Calculated properties

reconstructed a-Al2O3 surface with OH, further modified with 0.9 HF per nm², recoil ejection of F from the surface, kick along the outward normal to the F atom, which has 1 F-Al bond to the surface and lies 0.72 Å below the highest atom, 1.11 nm² cell at 0 K, one trajectory after a recoil of 8.697 eV
functional: r2SCAN molecular dynamics
remark: a learned potential made the glass
restoring force F acting on the recoiling F atom at 5.89 fs: 3.59 eV/Å
restoring force F acting on the recoiling F atom at 12.51 fs: 3.26 eV/Å
restoring force F acting on the recoiling F atom at 18.81 fs: 2.61 eV/Å
restoring force F acting on the recoiling F atom at 27.42 fs: 1.92 eV/Å
restoring force F acting on the recoiling F atom at 37.92 fs: 1.09 eV/Å
restoring force F acting on the recoiling F atom at 48.42 fs: 0.65 eV/Å